Simulation summary

crystal	case	theory	remark	result
reaction Hf(MeCp)2* + H* → Hf(MeCp)* + MeCpH* on Si-terminated HfSi(210) (axes b < c < a)	MeCpH: 1-methylcyclopentadiene	rev-vdW-DF2	this method missed its lab check; a lower minimum lies just before the saddle; only an estimate, as no saddle converged	activation energy relative to the separately adsorbed reactants 0.55 eV
H<sub>2</sub>_ads + Br_ads -> HBr_ads + H_ads on HfN(100) (mixed Hf/N-terminated)	-	RPBE//rev-vdW-DF2	a lower path, on which other bonds change too, may exist; freeing the products takes more than this barrier; the path's real top is probably higher; probably too high; only an estimate, as no saddle converged; a reactant or product has no intact minimum	activation energy relative to the separately adsorbed reactants 1.96 eV
reaction Ru(chd)(CO)3* + O* → Ru(chd)(CO)2* + CO2* on Ru(10-15) precovered with 5.9 O per nm²	1.69 nm² cell, chd: 1,3-cyclohexadiene	RPBE//rev-vdW-DF2	a ligand is bound by another atom than usual; the layer rearranges into a higher form than its reference, and a lower one may exist; an adsorbed state may be short-lived; the barrier may be far too high, as the path may not begin at the reactant's lowest pose; the search may have missed a lower arrangement of the layer	activation energy relative to the separately adsorbed reactants 1.54 eV
Co(tmeda)(CH<sub>3</sub>)Cl(ads) + H(ads) → Co(tmeda)Cl(ads) + CH<sub>4</sub>(ads) on Co(0001)	tmeda: tetramethylethylenediamine	rev-vdW-DF2	this method missed its lab check; the barrier may be far too high, as the path may not begin at the reactant's lowest pose; only an estimate, as no saddle converged; further bonds break past the saddle	activation energy relative to the separately adsorbed reactants 1.50 eV
the reaction Rh(EtCp)(chd)* + O* → Rh(chd)* + cyclo[C(CH2CH3)(O)CHCHCHCH]* on Rh(211) precovered with 7.9 O per nm²	1.78 nm² cell, chd: 1,3-cyclohexadiene	RPBE//rev-vdW-DF2	the layer rearranges into a higher form than its reference, and a lower one may exist; an adsorbate's ring lies on the surface, and has nearly left its metal; the surface itself rearranges; DFT didn't follow the whole path	activation energy relative to the separately adsorbed reactants 1.62 eV
the reaction MoBr4* + H* → MoBr3* + HBr* on Si-terminated hexagonal MoSi2(10-11)	-	r²SCAN+rVV10//rev-vdW-DF2	the same calculation in rev-vdW-DF2 missed its lab check; the surface itself rearranges; only an estimate, as no saddle converged; further bonds break past the saddle	activation energy relative to the separately adsorbed reactants 1.90 eV
aluminum-assisted abstraction MoF<sub>6</sub>* + Al* → MoF<sub>5</sub>* + AlF* on Mo(110) precovered with 14.3 Al per nm²	1.12 nm² cell	optB88-vdW//rev-vdW-DF2	the same calculation in rev-vdW-DF2 missed its lab check on clean surfaces' barriers; an adsorbed state may be short-lived; the path may rise further; only an estimate, as no saddle converged	activation energy relative to the separately adsorbed reactants 0.36 eV
the reaction Ir(acac)(CO)2* + O* → Ir(CH3C(O)CC(CH3)O)(CO)2* + OH* on Ir(111) precovered with 7.4 O per nm²	1.61 nm² cell, acac: acetylacetonate	optB88-vdW//rev-vdW-DF2	the same calculation in rev-vdW-DF2 missed its lab check on clean surfaces' barriers; the barrier may be far too high, as the path may not begin at the reactant's lowest pose	activation energy relative to the separately adsorbed reactants 2.18 eV
reaction ZrF4* + Al* → ZrF3* + AlF* on Al-terminated D023-ZrAl3(110)	-	RPBE//rev-vdW-DF2	the saddle is only one stage's, and another may be higher; DFT didn't follow the whole path	activation energy relative to the separately adsorbed reactants 1.25 eV
surface reaction Al(N(CH<sub>3</sub>)<sub>2</sub>)3(ads) + Ti(CH<sub>3</sub>)Cl<sub>3</sub>(ads) → Al(N(CH<sub>3</sub>)<sub>2</sub>)3Cl(ads) + Ti(CH<sub>3</sub>)Cl<sub>2</sub>(ads) on Al-terminated Al<sub>3</sub>Ti(110)	-	r²SCAN+rVV10//rev-vdW-DF2	the same calculation in rev-vdW-DF2 missed its lab check	activation energy relative to the separately adsorbed reactants 1.47 eV
the reaction SiH4* + Cl* → SiH3* + HCl* on Si-terminated MnP-type RhSi(011) (axes b < a < c) precovered with 8.8 Cl per nm²	1.58 nm² cell	optB88-vdW//rev-vdW-DF2	the same calculation in rev-vdW-DF2 missed its lab check on clean surfaces' barriers; DFT didn't follow the whole path	activation energy relative to the separately adsorbed reactants 1.21 eV; reverse E<sub>a</sub> relative to isolated adsorbed products 1.41 eV
reaction Ti(NH2)Cp2* + H* → Ti(NH2)(Cp)* + CpH* on N/Ti-terminated TiN(100)	-	r²SCAN+rVV10//rev-vdW-DF2	the same calculation in rev-vdW-DF2 missed its lab check; the saddle is only one stage's, and another may be higher; the barrier may be far too high, as the path may not begin at the reactant's lowest pose; DFT didn't follow the whole path	activation energy relative to the separately adsorbed reactants 1.18 eV
elementary step H<sub>2</sub>O* + F* → HF* + OH* on Pt(111)	-	RPBE//rev-vdW-DF2	a lower minimum lies just before the saddle; the saddle is mainly another motion than the bond's breaking; the top lies below the separated reactants or products	activation energy relative to the separately adsorbed reactants 0.01 eV
the reaction Ni(iPr-amd)* + H* → Ni* + HiPr-amd* on Al-terminated Ni2Al3(10-11)	HiPr-amd: N,N'-diisopropylacetamidine, iPr-amd: N,N'-diisopropylacetamidinate	optB88-vdW//rev-vdW-DF2	the same calculation in rev-vdW-DF2 missed its lab check	activation energy relative to the separately adsorbed reactants 1.83 eV
reaction Si<sub>2</sub>H<sub>6</sub>* + I* -> SiH<sub>3</sub>SiH<sub>2</sub>* + HI* on silicon-terminated NbSi<sub>2</sub>(10-12) precovered with 5.2 I/nm²	1.53 nm² cell	r²SCAN+rVV10//rev-vdW-DF2	the same calculation in rev-vdW-DF2 missed its lab check on clean surfaces' barriers; the surface itself rearranges; an adsorbed state may be short-lived; the barrier may be too high, as the path starts above the reactants' lowest state; the layer rearranges into a higher form than its reference, and a lower one may exist	activation energy relative to the separately adsorbed reactants 3.49 eV
reaction ScCp2Cl* + SiH3* → ScCp2* + SiH3Cl* on Sc/Si-terminated ScSi(010) (axes c < a < b)	-	optB88-vdW//rev-vdW-DF2	the same calculation in rev-vdW-DF2 missed its lab check	activation energy relative to the separately adsorbed reactants 1.63 eV
reaction Ti(CH3)2Cp2* + H* → Ti(CH3)Cp2* + CH4* on Si/Ti-terminated C54-TiSi2(131) (axes a < b < c)	-	optB88-vdW//rev-vdW-DF2	the same calculation in rev-vdW-DF2 missed its lab check; only an estimate, as no saddle converged	activation energy relative to the separately adsorbed reactants 1.05 eV
abstraction of one CH<sub>3</sub>CH(CH<sub>2</sub>)CH<sub>3</sub> ligand from Al(CH<sub>3</sub>CH(CH<sub>2</sub>)CH<sub>3</sub>)3F* by IrF<sub>5</sub>* to yield Al(CH<sub>3</sub>CH(CH<sub>2</sub>)CH<sub>3</sub>)2F* and Ir(CH<sub>3</sub>CH(CH<sub>2</sub>)CH<sub>3</sub>)F<sub>5</sub>* on Al/Ir-terminated IrAl(110)	-	r²SCAN+rVV10//rev-vdW-DF2	the same calculation in rev-vdW-DF2 missed its lab check; a bond is so stretched that an adsorbate may be little more than its pieces; the barrier may be far too high, as the path may not begin at the reactant's lowest pose; the path may not begin at the reactant's pose; only an estimate, as no saddle converged	activation energy relative to the separately adsorbed reactants 0.87 eV
Zn(C<sub>2</sub>H<sub>5</sub>)<sub>2</sub>F(a) + WOF<sub>3</sub>(a) → WO(C<sub>2</sub>H<sub>5</sub>)F<sub>3</sub>(a) + Zn(C<sub>2</sub>H<sub>5</sub>)F(a) on a W(110) surface	-	RPBE//rev-vdW-DF2	an adsorbate has partly split; the path's real top is probably higher; only an estimate, as no saddle converged	activation energy relative to the separately adsorbed reactants 1.07 eV
reaction ZrCpCl3* + SiH3* → ZrCpCl2* + SiH3Cl* on Si-terminated ZrSi2(021) (axes c < a < b)	-	rev-vdW-DF2	this method missed its lab check	activation energy relative to the separately adsorbed reactants 1.08 eV
step in which adsorbed MoCl<sub>4</sub> and adsorbed SiI<sub>3</sub> react to give adsorbed MoCl<sub>3</sub> and adsorbed SiClI<sub>3</sub> on Si-terminated Mo<sub>5</sub>Si<sub>3</sub>(110)	-	r²SCAN+rVV10//rev-vdW-DF2	the same calculation in rev-vdW-DF2 missed its lab check; a bond is so stretched that an adsorbate may be little more than its pieces; close to its periodic image, so may depend on the cell's size; the barrier may be far too high, as the path may not begin at the reactant's lowest pose; the path may not begin at the reactant's pose; only an estimate, as no saddle converged; further bonds break past the saddle	activation energy relative to the separately adsorbed reactants 2.33 eV
surface reaction RuCl2(CO)3(ads) + AlCl3(ads) → RuCl(CO)3(ads) + AlCl4(ads) on Al/Ru-terminated RuAl(110)	-	r²SCAN+rVV10//rev-vdW-DF2	the same calculation in rev-vdW-DF2 missed its lab check; a much lower path may exist; the slab's lower magnetic state isn't used	activation energy relative to the separately adsorbed reactants 2.01 eV
ε-TaN(10-11) surface reaction Ta(CH<sub>3</sub>O)(NH<sub>2</sub>)(ad) + H(ad) → Ta(NH<sub>2</sub>)(ad) + CH<sub>3</sub>OH(ad) (N termination)	-	r²SCAN+rVV10//rev-vdW-DF2	the same calculation in rev-vdW-DF2 missed its lab check; the saddle is only one stage's, and another may be higher; DFT didn't follow the whole path	activation energy relative to the separately adsorbed reactants 3.17 eV
reaction CoCl2* + Si* → CoCl* + SiCl* on Co/Si-terminated CoSi2(110)	-	r²SCAN+rVV10//rev-vdW-DF2	the same calculation in rev-vdW-DF2 missed its lab check; the saddle is only one stage's, and another may be higher; DFT didn't follow the whole path	activation energy relative to the separately adsorbed reactants 0.61 eV
β-Mo<sub>2</sub>N(001) surface reaction Mo(OH)Cl<sub>4</sub>(ad) + H(ad) → MoCl<sub>4</sub>(ad) + H<sub>2</sub>O(ad) (Mo/N termination)	-	rev-vdW-DF2	this method missed its lab check; only an estimate, as no saddle converged	activation energy relative to the separately adsorbed reactants 1.81 eV
adsorbed TaF<sub>5</sub> reacting with adsorbed Al to give adsorbed TaF<sub>4</sub> plus adsorbed AlF on the Al-terminated (110) surface of Al<sub>3</sub>Ta precovered with 17.2 Al per nm²	1.4 nm² cell	RPBE//rev-vdW-DF2	the barrier may be too low, as DFT didn't follow the whole path; a lower minimum lies just before the saddle; DFT didn't follow the whole path	activation energy relative to the separately adsorbed reactants 0.47 eV
reaction Si<sub>3</sub>H<sub>8</sub>* + Cl* → SiH<sub>3</sub>SiH<sub>2</sub>SiH<sub>2</sub>* + HCl* on Ni/Si-terminated NiSi(111) precovered with 6.9 Cl per nm²	1.16 nm² cell	optB88-vdW//rev-vdW-DF2	the same calculation in rev-vdW-DF2 missed its lab check on clean surfaces' barriers; an adsorbed state may be short-lived; the layer rearranges into a higher form than its reference, and a lower one may exist; the surface itself rearranges	activation energy relative to the separately adsorbed reactants 1.43 eV
adsorbed MoF<sub>5</sub> reacting with adsorbed Si to give adsorbed MoF<sub>4</sub> plus adsorbed SiF on the Si-terminated (110) surface of Mo<sub>3</sub>Si precovered with 8.9 Si per nm²	1.35 nm² cell	rev-vdW-DF2	this method missed its lab check on clean surfaces' barriers; only an estimate, as no saddle converged	activation energy relative to the separately adsorbed reactants 0.37 eV
reaction Ti(CH3CH(CH3)O)* + H* → Ti* + CH3CH(CH3)OH* on Si/Ti-terminated Ti5Si3(0001)	-	RPBE//rev-vdW-DF2	the program warned about an electronic state; the saddle is only one stage's, and another may be higher; DFT didn't follow the whole path	activation energy relative to the separately adsorbed reactants 2.46 eV
Ni(C<sub>2</sub>H<sub>5</sub>)Cl(a) + H(a) → NiCl(a) + C<sub>2</sub>H<sub>6</sub>(a) on NiAl(100) (Al-terminated)	-	optB88-vdW//rev-vdW-DF2	the same calculation in rev-vdW-DF2 missed its lab check	activation energy relative to the separately adsorbed reactants 1.09 eV
elementary step CH<sub>3</sub>NC(CH<sub>3</sub>)O* + O* → CH<sub>3</sub>C(O)NCH<sub>2</sub>* + OH* on Cu(111)	-	optB88-vdW//rev-vdW-DF2	the same calculation in rev-vdW-DF2 missed its lab check	activation energy relative to the separately adsorbed reactants 1.06 eV
surface step dmap* + CH<sub>3</sub>CH<sub>2</sub>OH* → Hdmap* + CH<sub>3</sub>CH<sub>2</sub>O* over the (111) facet of Ni	Hdmap: 1-dimethylamino-2-propanol, dmap: 1-dimethylamino-2-propoxide	rev-vdW-DF2	this method missed its lab check; the saddle has no imaginary mode on a rigid slab	activation energy relative to the separately adsorbed reactants 0.40 eV